Q: What does PBEsol+DMFT give for a vanadium dopant on a Ge site (6-fold site) in CaGe2O5 (Pbam, #55) (sublattice concentration 1/8)?
A: The largest long-lived d-shell local moment in the paramagnetic state is 1.002 Bohr magnetons and the largest instantaneous d-shell magnetic moment is 1.547 Bohr magnetons.

Q: What does HSE06 give for a F dopant on an O site (F_O) (site 2 of 2) in VMg5O6 (C2/m, #12) (sublattice concentration 1/18)?
A: The substitutional energy is 2.69 eV.

Q: What does HISS give for ScAlO3 perovskite (Pnma)?
A: The calculated maximum gap around the Fermi energy is 7.578 eV and the calculated energy separation between the highest filled and lowest empty states is 7.578 eV.

Q: What does HSE06 give for Zn4Mg2SSe5 (P3m1, #156)?
A: The E_f is -1.05 eV per atom.

Task: estimate the PBEsol+DMFT result for a Mn dopant on a Si site (Mn_Si) in 1T-SiTe2 (P-3m1, #164) (sublattice concentration 1/9).
Answer: largest long-lived d-shell local moment in the paramagnetic state 3.084 Bohr magnetons and largest instantaneous d-shell magnetic moment 3.329 Bohr magnetons

Task: estimate the PBEsol result for Ti2Cs2TeSe3 (P1, #1).
Answer: net magnetic moment μ 0.25 μB/atom

Task: estimate the SevenNet-l3i5 (machine-learned potential) result for a Zn dopant on a Ni site (Zn_Ni) (site 1 of 3) in Al5CuNi3Co (P4mm, #99) (sublattice concentration 1/12).
Answer: substitutional energy 1.36 eV

Q: What does r2SCAN+SOC give for an As dopant on a Sn site (As_Sn) in SnV3 (P4/mmm, #123) (sublattice concentration 1/8) (remark: doubtful: it includes the strain energy of another functional's geometry)?
A: The substitutional energy is -1.13 eV.

Task: estimate the HSE06 result for a (11-20) slab of SnInYBr6 (P312, #149) (11.1 Å thick film).
Answer: calculated Eg (direct) 3.511 eV

Task: estimate the HSE06 result for a (100) slab of NiPt2 (I4/mmm, #139) (8.1 Å thick film) (remark: doubtful: it includes the strain energy of another functional's geometry).
Answer: surface energy σ 2.02 J/m2

Task: estimate the SevenNet-0 (machine-learned potential) result for a (110) slab of TaCs2F2Br4 (C2/m, #12) (18.3 Å thick film).
Answer: surface energy σ 0.03 J/m2

Q: What does SevenNet-0 (machine-learned potential) give for a (110) slab of HgAg2GeS2Te2 (Fmm2, #42) (12.0 Å thick film)?
A: The surface energy σ is 0.18 J/m2.